Calculations on the PdNiIn3 (10-10) surface (P-3m1, trigonal) (7.7 Å thin film) with DFT-r2SCAN yield a mean distance to the closest neighbouring atom of 2.611 angstrom, a slab thickness between the outermost nuclei of 6.412 angstrom and a shortest interatomic distance of 2.475 angstrom.
Calculations on As_Cu (q = 0) (site 2 of 2) in Zr2Cu2GeSiAs2 (P-4m2, tetragonal) (32 atoms per supercell, pure elements as reference) with DFT-PBEsol yield a defect formation energy of 2.46 eV.
Calculations on As_Ge (next to 2 Ge and 6 Sc) in ScGe2 (Cmcm, orthorhombic) (substitution level 1/36) with vdW-DF3-opt1 (remark: doubtful: it includes the strain energy of another functional's geometry) yield a ΔE_sub of -0.56 eV.
With DFT-r2SCAN, we obtain for Au_Zn in TaNiCuZn (F-43m, cubic) (substitution level 1/8) a mean density of states in a window of roughly ±0.4 eV centred on E_F of 0.459 states/eV per atom.
Calculations on the (101) surface of Ti2Ag (I4/mmm) (8.4 Å film) with EAM (force field) yield a surface energy of 1.36 J/m2.
Calculations on the (001) surface of LaGa3 (C2/m) (20.8 Å film) with DFT-HSE06 yield a work function φ of 3.95 eV.
Calculations on Bi_Ga (q = 0) in BiGaSnTe (R3m, rhombohedral) (28 atoms per supercell, pure elements as reference) with rMS-RPBEl (remark: doubtful: it includes the strain energy of another functional's geometry) yield a defect formation energy of 0.86 eV.
With DFT-PBEsol, we obtain for the CsKNa2Te2 (10-10) surface (P-3m1, trigonal) (13.9 Å thin film) a CBM depth below vacuum of 2.74 eV.